Simulation summary

- TiO2 (rutile), pseudomorphic (001) layer, equibiaxial strain +3%, crystal symmetry I-4: PBEsol (remark: not checked against measurements) elastic strain energy relative to the stress-free state 49.2 meV per formula unit, average biaxial stress (+ tensile, − compressive) 7.4 GPa